AlN, layered hexagonal, buckling suppressed by constraint, cation-site dopants Mg (16.7%) and Ti (16.7%), epitaxially strained to the (0001) plane of the wurtzite phase at -2% biaxial strain, single Al32Mg8Ti8N48 SQS; r2SCAN (remark: not checked against measurements); a: 3.126 Å; unit-cell edge c: 4.530 Å
AlN, layered hexagonal, buckling suppressed by constraint, cation-site dopants Sr (4.17%) and Si (4.17%), fully relaxed, single Al44Sr2Si2N48 SQS; r2SCAN (remark: not checked against measurements); a: 3.324 Å; unit-cell edge c: 4.212 Å
polar orthorhombic (Pca21) Hf0.5Zr0.5O2 with Tm on 6.25% of the cation sites and compensating vacancies on 1.56% of the O sites, stress-free, one quasi-random Hf15Zr15Tm2O63 cell; HSE06 (remark: not checked against measurements); a: 5.266 Å; b-axis lattice constant: 5.060 Å; unit-cell edge c: 5.098 Å
zinc blende Al0.67Sc0.33N with P on 2.08% of the anion sites, stress-free, one quasi-random Al32Sc16PN47 cell; r²SCAN+rVV10 (remark: not checked against measurements); a: 4.552 Å